DFT results

1. ordered K0.5Na0.5Si4 (P21/c): r2SCAN+rVV10 bulk elastic modulus 31 GPa
2. O8 Ti1 W3 (P1): r2SCAN bulk elastic modulus 274 GPa
3. Ga5 Pd1 (I4/mcm): PBE bulk elastic modulus 71 GPa
4. Nb1 W1 Zr1 (Imma): PBE bulk elastic modulus 174 GPa